formula & system & method & remark & Δ(E$_{vac}$ − E$_{VBM}$) relative to the bare film (bulk VBM, mean of the two faces) [eV] \\
\hline
free-standing (112) slab of tetragonal (P42/nmc) HfO$_2$ with 8 cation layers & indexed on a 3.6 × 3.6 × 5.2 Å cell, with 2 H2O taken up on each face per 36 Å² cell & one-shot HSE06 on r2SCAN+rVV10 orbitals and geometries & not checked against measurements; the bare film is only metastable; it may have no barrier to the lower form; sensitive to the arrangement of H; only metastable & 0.69 \\
slab model of the orthorhombic Pca21 Hf$_{0.5}$Zr$_{0.5}$O$_2$ (011) surface (free-standing, 8 cation layers) & polar axis c, Hf and Zr in alternate planes, with 3 H2O taken up on each face per 37 Å² cell & r2SCAN+rVV10 & not checked against measurements; the bare film is only metastable; sensitive to the arrangement of H & 0.42 \\
a free-standing (011) film of 8 cation layers cut from polar orthorhombic (Pca21) ZrO2 & polar axis c, with 2 H2O taken up on each face and 1 × (H⁺ taken off on the positive face and H⁺ added on the negative face) per 38 Å² cell & r2SCAN+rVV10 & not checked against measurements; the bare film is only metastable; sensitive to the arrangement of H & 0.55 \\